Simulation summary

When Cl7 Cr3 K4 O6 (space group C2/m) is calculated with DFT-r2SCAN, the formation energy per atom is -1.84 eV atom⁻¹. We ran DFT-r2SCAN on Cd1 Mg1 (space group Pmmn) (spin-unpolarized) and found that its formation energy per atom is -0.06 eV atom⁻¹. In experiments on Cd1 Mg1 (B19, Pmma), the formation enthalpy is -16 kJ/mol, or -0.085 eV/atom. When Al1 Ca1 Ge1 H1 (space group R-3m) is calculated with r²SCAN+rVV10, the formation energy per atom is -0.52 eV atom⁻¹. We ran r²SCAN+rVV10 on Br2 C1 Co2 O3 (space group C2) and found that its formation energy per atom is -1.02 eV atom⁻¹. We ran r²SCAN+U on Ba1 Cl5 Mn1 (space group Pmmm) and found that its formation energy per atom is -1.91 eV atom⁻¹. We ran DFT-HSE06 on Li3BaAgS3 (space group Pmm2) and found that its formation energy per atom is -1.40 eV atom⁻¹. When Si4BiAs5 (space group Cm) is calculated with r²SCAN+rVV10, the formation energy per atom is -0.05 eV atom⁻¹. When B3 C3 Lu2 (space group Pmc21) (spin-unpolarized) is calculated with DFT-r2SCAN, the formation energy per atom is -0.46 eV atom⁻¹.